Relaxed structures from a DFT study of randomly placed F atoms on Al sites in Al (Fm-3m); 12.0 per 100 lattice sites

They can include metastable forms, forms that only their symmetry keeps from distorting, and reference structures, such as a clean host or a free molecule. Many lattices were held, and may come from another functional. Learned potentials proposed many of the starting structures, and made any amorphous part.

A periodic cell (183 Al and 25 F atoms), relaxed in PBEsol with the lattice free:
208
Lattice="4.0023 -10.1887 10.1802 3.9652 -7.9889 -12.0391 14.1218 6.1411 -0.0184" pbc="T T T"
Al 13.228 -3.722 -11.215
Al 12.037 -6.178 -10.025
Al 10.06 -4.285 -9.969
Al 16.179 -1.819 -10.001
Al 6.095 -8.012 -9.911
Al 18.251 -3.808 -9.948
F 13.481 -3.146 -9.524
F 11.148 -3.157 -9.033
F 7.124 -4.937 -8.883
Al 14.073 -1.997 -8.146
Al 16.036 0.136 -8.061
Al 13.953 -5.978 -7.968
Al 18.049 -5.949 -8.039
Al 16.118 -3.942 -7.994
Al 8.224 -3.797 -7.977
Al 9.902 -10.048 -7.917
Al 4.004 -8.092 -7.89
Al 11.952 -8.052 -7.932
Al 8.005 -7.974 -7.905
Al 9.995 -6.02 -7.904
Al 6.05 -5.983 -7.848
F 6.839 -11.024 -6.902
F 5.101 -9.229 -6.935
F 4.902 -6.869 -6.361
Al 6.12 -3.85 -6.072
Al 13.955 -7.977 -5.952
Al 18.1 -7.916 -6.031
Al 16.016 -5.999 -5.964
Al 11.984 -5.905 -5.99
Al 14.006 -3.974 -6.049
Al 16.077 -2.057 -5.985
Al 12.157 -1.898 -6.047
Al 14.156 0.034 -6.046
Al 9.886 -12.005 -5.905
Al 11.936 -9.994 -5.928
Al 16.008 -9.852 -5.912
Al 10.009 -7.94 -5.882
Al 8.027 -5.961 -5.909
Al 3.488 -5.729 -5.891
Al 18.089 -4.075 -5.854
Al 10.058 -3.876 -5.935
Al 7.9 -9.939 -5.837
Al 8.02 -1.932 -5.804
F 4.826 -4.941 -4.752
Al 18.093 -10.064 -4.102
Al 20.074 -8.009 -4.05
Al 10.19 -1.699 -4.098
Al 7.788 -12.134 -4.033
Al 18.068 -6.048 -3.984
Al 8.004 -4.016 -3.957
Al 14.083 -2.024 -3.973
Al 5.867 -1.78 -4.025
Al 7.991 0.127 -3.981
Al 12.146 0.095 -4.03
Al 14.12 1.989 -4.004
Al 10 -14.002 -3.855
Al 11.938 -11.955 -3.873
Al 14.039 -9.986 -3.937
Al 9.994 -9.904 -3.911
Al 12.018 -7.967 -3.938
Al 16.043 -7.963 -3.889
Al 7.923 -7.909 -3.934
Al 14.012 -6.031 -3.916
Al 15.946 -4.107 -3.944
Al 11.988 -3.984 -3.947
Al 16.032 -0.091 -3.891
Al 5.933 -10.065 -3.814
Al 3.832 -8.25 -3.808
Al 9.986 -5.906 -3.844
Al 4.737 -4.123 -3.023
F 6.533 -4.638 -2.93
F 8.833 -11 -2.783
F 8.459 -3.085 -2.448
Al 18.571 -11.804 -2.076
Al 18.168 -8.166 -2.073
Al 14.192 4.088 -2.134
Al 8.011 -14.096 -2.003
Al 14.239 -12.027 -2.03
Al 16.148 -10.104 -1.984
Al 6.056 -7.952 -1.997
Al 2.084 -4.089 -2.04
Al 11.984 -1.924 -2.035
Al 14.058 -0.023 -1.961
Al 6.073 0.064 -1.974
Al 12.283 -13.997 -1.876
Al 5.939 -12.136 -1.867
Al 12.017 -10.04 -1.886
Al 10.005 -8.05 -1.91
Al 14.008 -8.01 -1.908
Al 11.959 -6.021 -1.91
Al 13.981 -4.059 -1.916
Al 17.874 -4.144 -1.921
Al 15.963 -2.067 -1.891
Al 4.068 -1.839 -1.886
Al 12.196 2.057 -1.943
Al 9.867 -16.238 -1.754
Al 8.116 -6.069 -1.782
Al 10.109 -12.185 -1.667
Al 3.89 -6.314 -1.747
F 15.557 -13.233 -1.242
F 6.784 -15.261 -1.032
F 11.071 -15.064 -1.029
F 16.938 -6.965 -1.049
F 10.696 -3.126 -1.04
F 9.165 0.867 -0.998
F 4.84 -9.073 -0.808
F 8.992 -1.5 -0.729
Al 8.752 -3.34 -0.576
Al 4.046 -4.055 -0.055
Al 14.201 2.045 -0.108
Al 6.185 2.07 -0.109
Al 7.975 -8.168 0.045
Al 1.987 -2.005 0.006
Al 16.041 -0.005 0.026
Al 9.96 -10.083 0.075
Al 14.069 -10.15 0.106
Al 17.988 -10.065 0.083
Al 15.917 -8.111 0.141
Al 11.986 -8.03 0.091
Al 14.008 -6.055 0.116
Al 6.054 -6.021 0.066
Al 9.993 -6.02 0.138
Al 15.995 -4.037 0.07
Al 5.965 -2.095 0.118
Al 13.963 -2.066 0.055
Al 7.978 -0.231 0.116
Al 12.102 -0.02 0.087
Al 4.025 0.121 0.076
Al 10.262 1.957 0.078
Al 8.065 -12.264 0.16
Al 12.206 -12.101 0.158
Al 6.142 -10.22 0.173
Al 19.922 -8.029 0.151
Al 18.119 -5.908 0.164
Al 11.973 -4.077 0.15
Al 8.101 -16.293 0.331
F 12.949 3.19 0.951
Al 3.972 -6.178 1.899
Al 11.92 -9.968 2.035
Al 16.096 -6.02 2.04
Al 1.979 -4.078 1.974
Al 16.048 -1.989 1.952
Al 14.014 0.02 2.012
Al 10.118 -12.066 2.128
Al 16.106 -10.121 2.102
Al 5.988 -8.15 2.132
Al 13.991 -8.063 2.138
Al 9.908 -8.048 2.062
Al 18.041 -8.02 2.131
Al 7.959 -6.076 2.075
Al 5.964 -4.124 2.064
Al 9.938 -4.023 2.069
Al 18.094 -3.927 2.107
Al 3.946 -2.087 2.072
Al 7.916 -2.132 2.129
Al 11.988 -2.065 2.084
Al 10.027 -0.128 2.091
Al 5.921 0.01 2.102
Al 7.982 -14.23 2.16
Al 6.014 -12.241 2.162
Al 14.279 -12.106 2.169
Al 8.023 -10.158 2.176
Al 12.051 -5.986 2.207
Al 14.053 -4.023 2.178
Al 11.974 1.996 2.2
F 13.135 -10.923 3.328
Al 3.841 -8.053 3.995
Al 11.82 -8.068 4.039
Al 18.081 -6.004 4.041
Al 3.886 -4.111 4.008
Al 16.025 0.068 3.973
Al 8.089 -12.176 4.089
Al 16.075 -8.179 4.11
Al 5.906 -6.113 4.122
Al 14.251 -6.059 4.052
Al 9.941 -6.001 4.104
Al 7.911 -4.061 4.121
Al 16.052 -4.017 4.138
Al 9.996 -2.053 4.088
Al 14.018 -1.996 4.05
Al 12.026 -0.001 4.086
Al 6.052 -10.302 4.171
Al 10.002 -10.055 4.166
Al 7.983 -8.082 4.167
Al 12.068 -4.063 4.321
F 19.394 -7.38 5.025
F 13.059 -7.135 5.195
F 4.853 -9.225 5.266
F 12.896 -4.759 5.894
Al 3.88 -6.102 6.026
Al 16.056 -2.033 6.007
Al 7.957 -6.053 6.121
Al 16.182 -6.111 6.06
Al 9.902 -3.951 6.088
Al 6.248 -12.201 6.225
Al 8.03 -9.946 6.209
Al 5.994 -8.004 6.297
Al 14.216 -8.248 6.352
F 11.057 -7.004 6.846
Al 12.31 -4.196 7.679
Al 16.237 -4.086 7.844
Al 12.07 -7.996 8.044
Al 10.012 -5.954 7.965
Al 5.995 -10.106 8.212
Al 3.962 -8.159 8.156
Al 8.075 -8.035 8.173
Al 14.262 -6.15 8.403
Al 17.946 -4.127 10.056

A periodic cell (183 Al and 25 F atoms), relaxed in PBEsol with the lattice free:
208
Lattice="3.9799 -8.0396 -12.0655 -12.0554 4.0373 -8.0939 8.0783 12.1906 -4.07" pbc="T T T"
Al -3.99 2.097 -22.102
Al -1.996 4.128 -22.141
Al 0.019 6.153 -22.09
Al -3.969 4.175 -20.164
Al -1.987 6.227 -20.205
Al -6.128 -1.95 -20.132
Al -4.1 0.072 -20.129
Al -1.993 2.109 -20.059
Al 0.013 4.119 -20.094
Al 5.973 6.047 -20.063
Al 2.052 6.126 -20.071
Al -0.024 8.206 -20.143
Al 4.08 1.952 -18.309
Al -3.98 6.207 -18.174
Al 1.994 8.236 -18.191
Al -6.11 -4.014 -18.111
Al -2.048 -0.001 -18.114
Al -6.113 0.114 -18.131
Al -4.028 2.1 -18.108
Al 6.017 4.045 -18.117
Al -2.011 4.168 -18.132
Al -0.039 6.16 -18.138
Al -2.002 8.209 -18.108
Al -0.04 10.292 -18.144
Al -8.071 -2.017 -18.034
Al -4.185 -1.924 -18.047
Al 1.245 3.664 -17.709
F 2.085 0.376 -17.544
F 0.328 2.106 -17.457
F 2.784 2.698 -17.221
F 2.833 5.036 -17.206
Al 0.496 0.393 -16.743
Al 4.104 8.009 -16.275
Al 8.061 4.016 -16.183
Al -4.04 4.121 -16.166
Al -2.009 6.14 -16.152
Al 6.113 6.109 -16.164
Al 1.891 10.333 -16.16
Al -4.088 -4.087 -16.128
Al -0.056 -4.047 -16.075
Al -2.109 -2.156 -16.134
Al -6.099 -1.945 -16.052
Al -8.103 0.094 -16.113
Al -2.102 1.993 -16.06
Al 5.982 2.05 -16.122
Al 4.2 4.184 -16.084
Al 1.975 6.421 -16.145
Al -4.068 8.193 -16.147
Al -0.089 8.287 -16.142
Al -2.078 10.297 -16.118
Al 1.924 -2.037 -15.961
Al 4.05 -0.13 -15.971
Al -4.049 0.008 -16.027
Al -5.977 2.018 -16.047
F 1.049 3.801 -15.883
F 2.918 9.079 -15.058
F -1.018 -1.163 -14.988
F 11.003 5.002 -15.025
F -3.502 13.394 -14.856
Al -2.002 4.125 -14.251
Al 1.942 0.079 -14.153
Al -8.1 2.134 -14.202
Al 3.945 2.063 -14.162
Al -5.986 4.11 -14.194
Al 2.01 4.063 -14.237
Al 0.031 6.225 -14.239
Al -6.03 8.135 -14.168
Al -0.007 -6.106 -14.121
Al -2.039 -4.109 -14.113
Al 1.896 -3.986 -14.067
Al -4.083 -2.066 -14.075
Al 6.107 0.069 -14.135
Al -0.124 1.884 -14.146
Al 8.119 2.134 -14.141
Al 6.077 4.142 -14.052
Al 8.064 6.025 -14.102
Al -3.995 6.133 -14.134
Al 3.932 6.104 -14.149
Al -2.019 8.135 -14.138
Al 5.966 8.198 -14.125
Al -3.957 10.116 -14.064
Al -0.041 10.192 -14.129
Al -2.05 12.234 -14.118
Al -2.096 -0.023 -14.004
Al -6.071 0.104 -14.04
Al -4.016 2.072 -14.009
F 4.9 -2.843 -13.21
F 7.02 7.148 -13.027
Al 0.023 3.995 -12.434
Al 1.869 -1.979 -12.281
Al 3.76 8.133 -12.26
Al 4.001 0.079 -12.208
Al 6.032 2.117 -12.199
Al -10.063 2.237 -12.186
Al -6.181 2.24 -12.165
Al -8.108 4.198 -12.156
Al 0.057 8.134 -12.204
Al -0.063 12.263 -12.162
Al 1.898 -6.141 -12.104
Al -0.064 -4.043 -12.11
Al -2.028 -2.074 -12.059
Al -4.002 -0.05 -12.081
Al -8.176 0.186 -12.075
Al 3.986 4.043 -12.146
Al -4 4.129 -12.085
Al 8.06 4.163 -12.084
Al -1.879 6.046 -12.091
Al -6.004 6.124 -12.143
Al 1.924 6.056 -12.117
Al 10.026 6.163 -12.066
Al -3.988 8.1 -12.11
Al -2.004 10.15 -12.126
Al 2 10.14 -12.094
Al -5.969 10.186 -12.118
Al -1.996 14.355 -12.133
Al 3.788 -4.11 -11.987
Al 6.048 -1.816 -12.029
Al -0.053 0.011 -12.05
Al -2.033 2.109 -11.971
Al -3.947 12.183 -12.048
F 1.017 2.894 -11.272
F 5.102 7.147 -11.273
F -4.977 1.265 -10.96
Al 2.045 -0.041 -10.261
Al -0.056 10.238 -10.252
Al 3.839 -2.05 -10.223
Al 6.065 0.234 -10.163
Al 3.955 2.066 -10.232
Al 5.985 4.124 -10.209
Al -1.993 8.1 -10.162
Al 0.011 14.177 -10.166
Al -0.037 -2.042 -10.084
Al -2.025 0.089 -10.074
Al -8.101 2.141 -10.058
Al -6.011 4.112 -10.102
Al 1.805 4.074 -10.116
Al -10.033 4.168 -10.103
Al 3.851 5.98 -10.137
Al -8.018 6.089 -10.118
Al -3.915 6.077 -10.118
Al -5.959 8.17 -10.104
Al 9.937 8.214 -10.128
Al -3.99 10.15 -10.087
Al 4.099 10.169 -10.084
Al -2.007 12.212 -10.092
Al 2.014 12.156 -10.095
Al 1.884 -4.101 -10.004
Al -3.984 -1.867 -9.971
Al -6.14 -0.046 -9.967
Al -1.741 4.121 -9.978
Al 8.019 6.161 -10.048
Al 6.167 8.227 -9.993
F 0.078 4.261 -9.429
F 1.024 9.061 -9.184
F 0.776 6.713 -9.061
F 4.892 -0.834 -9.025
F 0.569 1.775 -8.916
F 6.894 9.309 -8.543
Al 1.979 -1.912 -8.172
Al -0.05 0.067 -8.198
Al 5.985 2.144 -8.177
Al 5.882 6.035 -8.19
Al -5.995 6.138 -8.191
Al -1.989 10.174 -8.194
Al 2.242 1.899 -8.121
Al -6.046 2.002 -8.062
Al -2.209 2.035 -8.093
Al -4.062 4.014 -8.076
Al 3.869 4.028 -8.124
Al -0.22 7.96 -8.063
Al 4.03 8.076 -8.146
Al 0.038 12.157 -8.107
Al -1.962 -2.063 -8.025
Al -4.053 0.045 -8.013
Al -2.179 6.13 -7.969
Al 2.121 6.139 -7.993
Al -4.029 8.135 -8.045
Al 2.208 10.113 -8.045
Al 4.052 12.09 -8.036
F -7.169 4.949 -7.161
F 6.96 7.361 -6.972
Al 6.698 9.186 -6.737
Al 1.704 4.08 -6.318
Al 0.113 -1.904 -6.167
Al 2.043 0.12 -6.171
Al 4.126 1.959 -6.167
Al 6.179 12.174 -6.215
Al -1.932 -0.066 -6.138
Al -0.066 2.07 -6.056
Al -2.039 4.077 -6.101
Al 4.216 10.041 -6.098
Al -5.903 3.754 -5.987
Al -4.098 6.017 -6.042
Al -0.093 6.109 -6.012
Al 4.064 6.084 -6.004
Al 1.988 8.088 -6.04
F -3.126 1.209 -5.217
F 2.877 3.048 -5.057
F 7.238 11.344 -4.875
Al 0.059 0.169 -4.123
Al 2.084 6.051 -4.052
Al 4.105 8.103 -4.082
Al 6.149 10.028 -4.099
Al -1.951 2.173 -4.002
Al 0.015 4.106 -4.02
Al 4.117 4.116 -3.955
Al 2.06 3.968 -2.127
Al -0.001 2.1 -2.019

A periodic cell (183 Al and 25 F atoms), relaxed in PBEsol with the lattice free:
208
Lattice="-0.0158 8.1953 12.1499 -0.0054 -12.1777 8.0231 16.0512 -0.0051 -0.0178" pbc="T T T"
F 9.316 -2.707 1.848
Al 5.989 0.013 1.943
Al 0.024 -2.051 1.955
Al 4.007 -2.049 1.966
Al 2.024 0.029 1.969
Al 13.965 -0.023 1.951
Al 10.077 0.113 1.966
F 7.069 -3.013 2.907
F 11.337 -3.029 3.014
Al 9.896 -2.077 3.609
Al 1.962 -1.977 3.944
Al 14.044 -1.988 3.898
Al 8.038 0.041 3.921
Al 10.081 -6.038 4.036
Al 3.963 -0.006 3.968
Al 12.02 0.009 3.991
Al 16.042 0.005 3.97
Al 1.988 2.063 4.033
Al 9.983 2.138 3.973
Al 2.022 -6.213 4.1
Al 8.04 -4.26 4.123
Al 3.991 -4.024 4.061
Al 5.936 -1.923 4.061
Al 5.903 2.014 4.053
Al 13.999 1.992 4.086
Al 12.233 -4.173 4.187
F 0.812 -2.878 5.071
F 0.942 -5.249 5.247
F 14.852 -6.414 5.413
Al 10.024 -8.236 5.963
Al 5.986 -8.125 5.959
Al 14.04 -7.953 6.047
Al 6.057 -4.03 6.027
Al 9.989 -4.008 6.033
Al 8.061 -2.055 5.974
Al 3.942 -2.047 6.034
Al 12.026 -2.021 5.975
Al 14.166 -0.223 5.979
Al 1.958 -0.03 6.009
Al 6.148 -0.002 5.989
Al 10.041 0.021 5.957
Al 4.086 1.813 6.043
Al 8.039 2.125 5.963
Al 11.952 2.107 5.962
Al 2.04 -8.173 6.083
Al 8.063 -6.163 6.066
Al 4.04 -6.065 6.053
Al 14.133 -4.721 6.064
Al 1.88 -3.972 6.128
Al 0.009 2.103 6.066
Al 2.066 4.092 6.142
Al 11.842 -6.128 6.184
F 13.022 0.952 7.135
F 3.189 2.998 7.052
F 0.973 -7.117 7.285
Al 6.023 -10.199 7.943
Al 10.078 -10.236 7.923
Al 8.081 -8.248 7.936
Al 11.917 -3.943 8.025
Al 1.793 -2.142 8.044
Al 6.105 -2.029 8.037
Al 10.055 -1.913 7.988
Al 4.294 -0.02 7.984
Al 16.026 -0.029 7.973
Al 8.077 0.077 7.973
Al 6.095 2.144 8.03
Al 10.069 2.078 8.001
Al 15.964 4.21 8.012
Al 2.004 -10.145 8.061
Al 14.025 -10.087 8.1
Al 11.97 -8.152 8.08
Al 4.033 -8.073 8.1
Al 6.048 -6.027 8.053
Al 9.936 -6.045 8.15
Al 2.096 -5.931 8.127
Al 15.85 -4.067 8.09
Al 4.04 -3.951 8.088
Al 13.926 -2.033 8.055
Al 8.085 4.121 8.056
Al 12.064 4.078 8.07
Al 14.207 2.114 8.249
Al 13.987 -6.237 8.348
F 6.987 -7.263 9.05
F 7.12 -4.85 9.032
F 1.179 0.963 9.034
F 2.968 -0.919 9.062
F 12.73 -5.171 9.252
F 2.721 2.936 9.304
Al 8.089 -10.204 9.867
Al 15.996 -10.23 10.011
Al 3.972 -10.079 10.016
Al 11.993 -10.124 10.043
Al 10.019 -8.053 10.035
Al 8.105 -1.941 9.987
Al 6.076 -0.01 10.014
Al 10.128 0.117 9.992
Al 8.07 2.071 9.99
Al 5.943 4.115 9.992
Al 13.966 -8.179 10.139
Al 4.023 -6.081 10.124
Al 5.932 -3.916 10.114
Al 9.976 -3.929 10.054
Al 0.048 -1.934 10.124
Al 12.006 -1.87 10.103
Al 14.077 0.063 10.089
Al 4.133 2.037 10.058
Al 12.068 2.111 10.097
Al 10.035 4.097 10.123
Al 14.09 4.126 10.138
Al 3.96 6.142 10.087
Al 7.996 6.064 10.139
Al 12.012 6.116 10.131
Al 15.956 -5.741 10.167
Al 2.063 -3.996 10.164
Al 1.857 4.235 10.203
Al 15.964 6.156 10.178
Al 14.07 -3.627 10.414
Al 1.998 0.093 10.404
F 0.893 -7.239 10.465
F 6.889 -8.962 10.899
Al 0.002 -8.227 11.861
Al 10.045 -5.975 11.914
Al 8.091 0.068 11.914
Al 3.977 -8.101 12.043
Al 11.984 -7.995 12.012
Al 6.107 -1.989 11.998
Al 4.125 -0.027 12.017
Al 6.085 1.999 11.964
Al 7.902 3.998 11.995
Al 8.072 -7.908 12.082
Al 6.054 -5.969 12.08
Al 13.946 -6.012 12.056
Al 3.959 -4.037 12.13
Al 8.081 -4.017 12.072
Al 11.964 -3.86 12.111
Al 12.094 0.057 12.122
Al 16.015 0.252 12.061
Al 3.946 4.119 12.094
Al 12.036 4.131 12.141
Al 6.001 6.105 12.127
Al 1.969 6.25 12.103
Al 8.002 8.074 12.15
Al 15.992 8.171 12.134
Al 0.075 -3.951 12.195
Al 2.069 -1.976 12.172
Al 2.019 2.085 12.227
Al 10.097 2.125 12.16
Al 14.05 2.122 12.166
Al 0.001 4.06 12.188
Al 13.959 6.115 12.215
Al 11.99 8.082 12.152
Al 9.964 6.044 12.355
F 0.999 -6.956 12.905
F 9.252 -1.072 12.96
F 14.982 -1.031 13.068
Al 4.152 1.981 13.89
Al 6.037 -8.091 14.044
Al 13.978 -8.099 14.041
Al 4.269 -2.03 14
Al 5.927 3.977 13.99
Al 10.032 -8.01 14.063
Al 4.003 -6.112 14.059
Al 8.076 -6.034 14.104
Al 11.988 -6.007 14.088
Al 15.871 -5.949 14.097
Al 6.044 -4.099 14.136
Al 10.045 -4.019 14.108
Al 13.983 -3.954 14.129
Al 7.981 -2.128 14.098
Al 12.089 -1.937 14.108
Al 6.183 0.009 14.056
Al 8.125 2.104 14.09
Al 2.047 -4.095 14.198
Al 0.133 -2.137 14.248
Al 10.187 0.206 14.205
Al 12.085 2.217 14.224
Al 2.023 4.1 14.203
Al 14.079 4.139 14.228
Al 13.969 0.197 14.342
Al 0.129 1.938 14.268
F 3.099 -1.071 14.97
F 3.318 1.19 15.266
F 15.206 3.105 15.285
Al 10.024 -1.918 15.995
Al 1.996 -6.086 16.139
Al 5.966 -6.134 16.07
Al 10.067 -6.056 16.132
Al 13.873 -5.964 16.145
Al 8.01 -4.076 16.147
Al 0.14 -0.135 16.079
Al 8.066 0.034 16.086
Al 6.033 2.031 16.099
Al 15.982 -4.169 16.176
Al 4.052 -4.065 16.15
Al 2.143 -2.033 16.182
Al 6.058 -1.965 16.152
Al 14.058 -1.95 16.188
Al 12.057 0.117 16.279
F 11.149 -3.144 17.004
F 1.069 -3.121 17.387
Al 6.022 -4.045 18.123
Al 8.057 -2.079 18.098
Al 4.026 -1.932 18.116
Al 9.973 -4.199 18.213
Al 14.013 -3.977 18.155
Al 12.153 -1.921 18.23
Al 15.952 -1.781 18.384
Al 3.922 -3.975 20.043
